Cu1 Mg1 (P4mm, no. 99) was studied in DFT-PBEsol, where its volume equals 15.6 Å³/atom.